Simulation summary

reaction Si(CH3)(N(C(CH3)(NCH3))(CH3))* → SiN(C(CH3)(NCH3))(CH3)* + CH3* on Co(0001) by rev-vdW-DF2 → Si-C distance in the transition state (breaking bond) 2.29 Å, magnitude of the transition state's imaginary frequency (rigid slab) 181 cm-1, net Bader charge on the adsorbate in the transition state 0.09 e, zero-point correction to the forward barrier -0.05 eV
reaction cyclo[CH(Si)CHCHCHCH]* → (Cp)* + Si* on Si-terminated TiSi(210) (axes b < c < a) by rev-vdW-DF2 (remark: the saddle has no imaginary mode on a rigid slab; the saddle is mainly another motion than the bond's breaking) → Si-C distance in the transition state (breaking bond) 2.08 Å, net Bader charge on the adsorbate in the transition state -0.40 e, zero-point correction to the forward barrier -0.03 eV
the reaction cyclo[CH(SiH)CHCHCHCH]* → (Cp)* + SiH* on Si-terminated TaSi2(10-12) by rev-vdW-DF2 → Si-C distance in the transition state (breaking bond) 2.67 Å, magnitude of the transition state's imaginary frequency (rigid slab) 85 cm-1, net Bader charge on the adsorbate in the transition state -0.64 e, zero-point correction to the forward barrier -0.01 eV
reaction Si(CH3)2(N(C(CH3)(NCH3))(CH3))* → Si(CH3)(N(C(CH3)(NCH3))(CH3))* + CH3* on Ni(111) by rev-vdW-DF2 → Si-C distance in the transition state (breaking bond) 2.48 Å, magnitude of the transition state's imaginary frequency (rigid slab) 134 cm-1, net Bader charge on the adsorbate in the transition state 0.20 e, zero-point correction to the forward barrier -0.06 eV
reaction cyclo[CH(Si)CHCHCHCH]* → (Cp)* + Si* on Si-terminated Mo3Si(110) by rev-vdW-DF2 → Si-C distance in the transition state (breaking bond) 2.19 Å, magnitude of the transition state's imaginary frequency (rigid slab) 81 cm-1, net Bader charge on the adsorbate in the transition state -0.20 e, zero-point correction to the forward barrier -0.03 eV
elementary step Si(CH3)2* + * → SiCH3* + CH3* on Cu(111) by rev-vdW-DF2 → Si-C distance in the transition state (breaking bond) 2.76 Å, magnitude of the transition state's imaginary frequency (rigid slab) 118 cm-1, net Bader charge on the adsorbate in the transition state 0.21 e, zero-point correction to the forward barrier -0.02 eV
cyclo[CH(SiCl3)CHCHCHCH](ad) → Cp(ad) + SiCl3(ad) on Ni2Si(100) (δ phase, Ni-terminated, b < a < c) by rev-vdW-DF2 → Si-C distance in the transition state (breaking bond) 2.48 Å, magnitude of the transition state's imaginary frequency (rigid slab) 157 cm-1, net Bader charge on the adsorbate in the transition state -0.60 e, zero-point correction to the forward barrier -0.13 eV
the reaction cyclo[CH(SiCl)CHCHCHCH]* → (Cp)* + SiCl* on Si-terminated NbSi2(10-12) by rev-vdW-DF2 (remark: the barrier may be too low, as DFT didn't follow the whole path) → Si-C distance in the transition state (breaking bond) 2.68 Å, magnitude of the transition state's imaginary frequency (rigid slab) 105 cm-1, net Bader charge on the adsorbate in the transition state -0.74 e, zero-point correction to the forward barrier -0.02 eV